Calculated properties

We ran PBEsol on an individual Ti atom on an uncovered ZrN(100) substrate (unreacted with the surface) (remark: the same calculation in r2SCAN+rVV10 missed its lab check) and found that its adsorption energy relative to the isolated gas-phase atom (positive = exothermic) is 3.85 eV. We ran r2SCAN+rVV10 on a single iridium adatom supported on monolayer HfS₂ in the 1T phase (including any reaction with the surface) (remark: this method missed its lab check; it reacts with the surface, and a lower structure may well be missing) and found that its adsorption energy relative to the isolated gas-phase atom (positive = exothermic) is 4.86 eV. When a single Pt adatom on bare monoclinic HfO2(-111) (unreacted with the surface) is calculated with rev-vdW-DF2 (remark: the same calculation in r2SCAN+rVV10 missed its lab check; rests on an intact structure that is metastable against reacting with the surface; a lower structure may have been missed; the program warned about an electronic state), the adsorption energy relative to the isolated gas-phase atom (positive = exothermic) is 3.05 eV. When a silver adatom on titanium (0001) (unreacted with the surface) is calculated with RPBE (remark: the same calculation in r2SCAN+rVV10 missed its lab check; the slab's magnetism may be an artefact), the adsorption energy relative to the isolated gas-phase atom (positive = exothermic) is 2.40 eV.